[r2SCAN+rVV10] ReAlGe [I4mm]: bulk modulus = 211 GPa
[r²SCAN] Fe6CoGe [R-3m]: net magnetic moment = 2.15 μB per atom
[r²SCAN] Zr5Pt3 [P63/mcm] (remark: +2.52 eV on another face): adsorption energy of H less that of CO by r2SCAN = 1.71 eV
[r2SCAN+rVV10] Mg2HgCdSe4 [I-42m]: net magnetic moment = 0.00 μB per atom